1. a-ZTO (Sn:Zn = 66:34): r2SCAN+rVV10 (remark: a learned potential made the glass) minimum thermal conductivity at 300 K (Cahill-Pohl model) 0.99 W/(m K), high-temperature amorphous limit of thermal conductivity (Cahill–Pohl) 1.1 W/(m K), longitudinal acoustic velocity 5.38 km s⁻¹, transverse sound velocity 2.76 km s⁻¹
2. a-AlHfON (19.2 at.% Al, 19.2 at.% Hf, 50.5 at.% O and 11.1 at.% N): r2SCAN+rVV10 (remark: a learned potential made the glass) optical dielectric constant 4.08, static dielectric constant 15.2
3. amorphous Si50Li23Al15Sr12 oxide: r2SCAN+rVV10 (remark: a learned potential made the glass) vibrational specific heat (harmonic, T = 500 K) 0.937 J/(g K), vibrational specific heat (harmonic, T = 600 K) 0.988 J/(g K)
4. amorphous Si68Ca32 oxynitride with 18% N: r2SCAN+rVV10 (remark: a learned potential made the glass) optical dielectric constant 2.78, static dielectric constant 8.26